{"formula": "TlAgCd2Te3", "sg": "P63/mmc", "case": "(10-12) surface", "xc": "r2SCAN+rVV10", "surface formation energy [J m⁻²]": 0.31}